DFT results

OsAs₂ (101) on Ge (100) by r2SCAN+rVV10 -> ideal work of separation 1.83 J/m², shortest nearest-neighbour distance across the interface 2.44 Å, interfacial dipole shift 0.372 eV
ZrSiO₄ (100) on InGaO₃ (0001) by r2SCAN+rVV10 -> ideal work of separation 1.08 J/m², shortest nearest-neighbour distance across the interface 2.10 Å, interfacial dipole shift 1.40 eV
R-3m RbLuSe2(10-11) on I-42d CuGaSe2(110), fit 2 by r2SCAN+rVV10 -> ideal work of separation 0.342 J/m², shortest nearest-neighbour distance across the interface 2.42 Å, interfacial dipole shift -1.41 eV
Sn (101) on Ti₂O (0001), coincidence cell 2 by r2SCAN+rVV10 -> ideal work of separation 2.93 J/m², shortest nearest-neighbour distance across the interface 2.79 Å, work function difference (Sn minus Ti₂O) -0.637 eV
Tl₂PtCl₆ (110) on SnO₂ (110) by r2SCAN+rVV10 -> ideal work of separation 0.385 J/m², shortest nearest-neighbour distance across the interface 2.44 Å, interfacial dipole shift 0.143 eV
hexagonal GaN (101̄0) on t-ZrO₂ (101), coincidence cell 2 by r2SCAN+rVV10 -> ideal work of separation 1.43 J/m², shortest nearest-neighbour distance across the interface 1.86 Å, interfacial dipole shift 0.359 eV
Co₂MnGa (100) on WC (101̄0) by r2SCAN+rVV10 -> ideal work of separation 6.01 J/m², shortest nearest-neighbour distance across the interface 1.97 Å, work function difference (Co₂MnGa minus WC) -1.09 eV
CuTe (001) on LiF (100) by r2SCAN+rVV10 (remark: this method failed a lab check: work of separation) -> ideal work of separation 0.243 J/m²
Pt₂B (101̄0) on GeS (100) by r2SCAN+rVV10 (remark: this method failed a lab check: work of separation) -> ideal work of separation 1.03 J/m²
LaScO₃ (100) on GaAs (110) by r2SCAN+rVV10 -> ideal work of separation 1.33 J/m², shortest nearest-neighbour distance across the interface 1.91 Å, interfacial dipole shift -1.42 eV
Fd-3m LaRh2(111) on P6/mmm TiB2(0001) by r2SCAN+rVV10 -> ideal work of separation 4.66 J/m², shortest nearest-neighbour distance across the interface 2.31 Å, work function difference (LaRh₂ minus TiB₂) -3.20 eV
CdTe (100) on CaSc₂O₄ (001), coincidence cell 2 by r2SCAN+rVV10 -> ideal work of separation 0.630 J/m², shortest nearest-neighbour distance across the interface 2.29 Å, interfacial dipole shift 0.545 eV
CuAu₃ (110) on CuBSe₂ (101) by r2SCAN+rVV10 (remark: this method failed a lab check: work of separation) -> ideal work of separation 1.59 J/m²
K (110) on Cs₂GeF₆ (110) by r2SCAN+rVV10 (remark: this method failed a lab check: work of separation) -> ideal work of separation 0.228 J/m²
NdSe₂ (102̄) on RbSmSe₂ (101̄4) by r2SCAN+rVV10 -> ideal work of separation 0.743 J/m², shortest nearest-neighbour distance across the interface 2.80 Å, interfacial dipole shift 1.66 eV
Pt (111) on YCuS₂ (100) by r2SCAN+rVV10 (remark: this method failed a lab check: work of separation) -> ideal work of separation 1.80 J/m²
Al (100) on Mo (100) by r2SCAN+rVV10 -> ideal work of separation 4.59 J/m², shortest nearest-neighbour distance across the interface 2.63 Å, work function difference (Al minus Mo) 0.328 eV
I41/amd Mo2N(100) on P-6m2 WC(10-10) by r2SCAN+rVV10 -> ideal work of separation 5.97 J/m², shortest nearest-neighbour distance across the interface 2.15 Å, work function difference (Mo₂N minus WC) -1.49 eV
Cmcm ScSi(010) on R-3m PtCoO2(01-12), fit 2 by r2SCAN+rVV10 -> ideal work of separation 2.47 J/m², shortest nearest-neighbour distance across the interface 1.95 Å, work function difference (ScSi minus PtCoO₂) -2.37 eV
NdS (100) on BaSe (100) by r2SCAN+rVV10 (remark: this method failed a lab check: work of separation) -> ideal work of separation 0.516 J/m²
Fd-3m ScNi2(110) on Pbcn AlTaO4(010) by r2SCAN+rVV10 (remark: this method failed a lab check: work of separation) -> ideal work of separation 1.75 J/m²
tetragonal YSi₂ (001) on VRh₃ (100) by r2SCAN+rVV10 -> ideal work of separation 5.91 J/m², shortest nearest-neighbour distance across the interface 2.32 Å, work function difference (YSi₂ minus VRh₃) -0.0408 eV
film of Zr (0001) on KCl (001) (rock salt structure) by r2SCAN+rVV10 (remark: this method failed a lab check: a work of adhesion's change between two substrates) -> ideal work of separation 0.480 J/m², effective work of adhesion min(W_sep, 2γ_metal) 0.479 J/m², Young–Dupré contact angle 139 degrees
bilayer Sb2TeSe2 by r2SCAN+rVV10 (remark: this method failed a lab check: work of separation) -> W_sep 0.315 J/m²